{"formula": "Pt2Si (platinum silicide)", "sg": "I4/mmm", "case": "free-standing 0.45 nm diameter [001] nanowire, modeled as a periodic Pt4Si2 cell of 6 atoms", "xc": "RPBE on rescaled r2SCAN geometries", "remark": "partly reconstructed from the ideal cut", "broadened density of states at the Fermi level (EF in the band gap) [states/(eV atom)]": 0.512}
{"formula": "H interstitial at the SiO2/Si0.75Ge0.25(110) interface (Si0.75Ge0.25 strained to Si)", "case": "1.3 Å deep in the amorphous SiO2 measured from interface #1, number of bonds: 1 to O for charge +1 e, 1 to Si for charge -1 e", "xc": "TASK", "remark": "one site in one model; its rebonding leaves an atom further out short of a bond; the same calculation in HSE06 missed its lab check", "effective electron correlation energy, U_eff, of the defect in charge state 0 [eV]": 0.19}
{"formula": "a Ge vacancy near the interface of pseudomorphic Ge on Si(001)", "case": "5.1 Å into the Ge from interface 1, at a site bonded to 4 Ge, Fermi level at the VBM of Ge, against Ge", "xc": "HISS", "remark": "one site in one model; not checked against measurements", "formation energy (q = 0) [eV]": 2.48, "formation energy (q = -1) [eV]": 2.70, "formation energy (q = -2) [eV]": 3.20}
{"formula": "InGaZnO4 in the amorphous phase", "case": "Ga atom (bonded to 4 O; 3.91 Å from the defect) at interstitial H (charge +1; as a hydroxyl; nearest metals Ga at 2.5 Å, Ga at 2.5 Å, In at 2.8 Å, In at 2.8 Å and Ga at 3.2 Å)", "xc": "r²SCAN", "remark": "not checked against measurements; a learned potential made the glass; includes a lasting rearrangement of the glass; without the cell's charged background, about 0.2 eV higher per unit of positive charge; with the core hole its sign may differ", "Ga 1s binding energy shift in the initial-state approximation, relative to the Ga mean in the pristine film [eV]": -0.34, "initial-state Ga 1s core-level binding energy shift relative to the same atom in the defect-free structure [eV]": -0.17}